monoclinic GeSi5 [C2/m], -1.5% [010] uniaxial strain by r2SCAN0 => calculated Eg^dir 1.816 eV